Computed values

HSE06 hybrid DFT run on sodium silicide (C2/c, #15) finished: calculated band gap = 1.7 eV
r2SCAN meta-GGA run on Ga₅V₂ (P4/mbm, #127) finished: density = 6.92 g/cm³, energy above competing phases = -85 meV/atom, cohesive energy = 3.67 eV/atom, states at Fermi level = 0.19 per eV per atom
r2SCAN meta-GGA run on FeIr₅ (Cmmm, #65), (151) surface plane finished: work function = 5.2 eV
r2SCAN meta-GGA run on ferrielectric CIPS finished: magnetic moment = 0.0 μB per atom
r2SCAN+rVV10 run on LiAl2Te3I (Cm) finished: shear modulus = 12 GPa, Young's modulus = 31 GPa
r2SCAN meta-GGA run on LaTa3O9 (P21/m), (10-1) surface finished: surface energy = 0.5 J/m²
TASK run on Ga₄Na₂O₇ (P3̄1m, #162) finished: calculated excess of the least direct gap over the band gap in TASK = 0.03 eV
r2SCAN meta-GGA run on C₄Ta₃Zr (I4/mmm, #139), dilute N impurity finished: heat of solution of N on C's site = -1.68 eV, heat of solution of N on C's site at saturation = 0.39 eV, change of volume by one atom of N on C's site = -0.7 Å³
HSE06 hybrid DFT run on iron arsenic sulfide (P2₁/c, #14) finished: calculated least direct gap = 1.66 eV; vs experiment: band gap = 0.78 eV
r2SCAN meta-GGA run on SmScO3 (Ibca), (111) surface finished: surface energy = 0.9 J/m²
r2SCAN+rVV10 run on MnSbSe₄ (C2/m, #12) (remark: the magnetic order is undecided) finished: largest atomic moment = 3.16 μB, magnetisation = 0.00 T, size of the spin polarisation at Fermi level = 0.00 %, lead of parallel spins over the best other order = 0.0 meV per magnetic atom
r2SCAN meta-GGA run on La₆NbO₁₂ (R3̄, #148) finished: largest atomic moment = 0.15 μB, magnetisation = 0.04 T, lead of parallel spins over the best other order = 11 meV per magnetic atom
r2SCAN meta-GGA run on C₂Hf₂Zr (R3̄m, #166) finished: volume = 15 Å³ per atom
a learned potential, on slabs that it relaxed and DFT didn't run on CuGaTe₄Zn₂ (I4̄, #82) finished: mean surface energy of the equilibrium shape, from slabs that a learned potential relaxed and DFT didn't = 0.50 J/m², share of the equilibrium shape on its main form of face, from slabs that a learned potential relaxed and DFT didn't = 78 %, flatness of the equilibrium shape, from slabs that a learned potential relaxed and DFT didn't = 1.16, elongation of the equilibrium shape, from slabs that a learned potential relaxed and DFT didn't = 1, sphericity of the equilibrium shape, from slabs that a learned potential relaxed and DFT didn't = 0.91
r2SCAN+rVV10 run on TlAg2GaTe4 (I-4), (112) surface (remark: may be polar) finished: surface energy = 0.4 J/m²
r2SCAN+rVV10 run on MgGa2SiN4 (I-42m) finished: formation energy = -1.0 eV per atom